Calculated properties

compound	space group	case	theory	remark	formation energy [eV]
Ge6 S1 Te5	P1	neutral vacant Ge site (site 6 of 6), relative to the pure elements, supercell of 24 atoms	r2SCAN meta-GGA	doubtful: it includes the strain energy of another functional's geometry	0.0